Formula & Symmetry & System & Method & Remark & Ionization potential [eV] \\
\hline
K2GaAlTeSe3 & Cmmm & (100) surface & DFT (r2SCAN) & - & 3.89 \\
BaHgSe2(120) surface & Pmc21 & - & r2SCAN+rVV10 & - & 4.52 \\
Cu2SO4(110) surface & I41/a & - & r2SCAN+U+rVV10 & - & 5.99 \\
Sn3Ge5S12(10-1) surface & P21 & - & DFT (r2SCAN) & - & 5.94 \\
Sn2GeO6 & P42/mnm & (110) surface & DFT (r2SCAN) & - & 7.80 \\
LiMg2InTe4(110) surface & Pmn21 & - & r2SCAN+rVV10 & - & 5.89 \\
Cs3ScAs2(010) surface & Ibam & - & DFT (r2SCAN) & - & 1.50 \\
CaRe2O8(0001) surface & P-3m1 & - & r2SCAN+rVV10 & - & 9.13 \\
Li2MgCl4 & Fd-3m & (100) surface & r2SCAN+rVV10 & - & 8.12 \\
BaCN2 & R3c & (11-20) surface & DFT (r2SCAN) & - & 4.19 \\
MgAl2O4 & P4122 & (110) surface & DFT (r2SCAN) & - & 6.44 \\
SrSn2O3 & Pcca & (010) surface & r2SCAN+rVV10 & - & 5.68 \\
CdZnO2 & P3m1 & (11-20) surface & DFT (r2SCAN) & - & 5.71 \\
Ag2CdSiSe2S2(100) surface & C2 & - & DFT (r2SCAN) & - & 5.16 \\
La3IrO6 & P21/c & (100) surface & DFT (r2SCAN) & - & 3.15 \\
YCoGeO5(201) surface & Pbam & no spin & DFT (r2SCAN) & - & 5.28 \\
LaYI2Cl4 & R32 & (0001) surface & DFT (r2SCAN) & - & 7.25 \\
Al4Sb3As(210) surface & Pmn21 & - & r2SCAN+rVV10 & - & 5.21 \\
CuAl2TaN4(01-16) surface & P-3m1 & - & DFT (r2SCAN) & - & 4.66 \\
Sm2Ge2O7 & Fd-3m & (211) surface & DFT (r2SCAN) & 4f levels left out & 5.04 \\
Li4SrSb2 & R-3m & (0001) surface & r2SCAN+rVV10 & - & 3.43 \\
CuBe4AlO6(11-20) surface & P63/mmc & - & r2SCAN+U & - & 5.09 \\
LaVO4 & P21/c & (011) surface & DFT (r2SCAN) & - & 7.35 \\
BiAlTeO6 & P-31c & (0001) surface & DFT (r2SCAN) & - & 5.43 \\